mBEEF predicts that Hf2C in R-3m has a density of states N(E) averaged over approximately E$_F$ ± 0.2 eV of 0.558 states/eV per atom and an average Fermi velocity of 3.981 10⁵ m/s.
DFT-PBEsol predicts that the Mo-Zn-Al compound MoZn$_2$Al in P4/mmm, tetragonal (sheared by +1.5% between the [100] and [001] axes) has a density of states N(E) averaged over approximately E$_F$ ± 0.2 eV of 0.653 states/eV per atom, an average Fermi velocity of 3.352 10⁵ m/s, a total energy per atom referenced to zero strain of 1.060 meV atom⁻¹ and a τ of 1.593 GPa.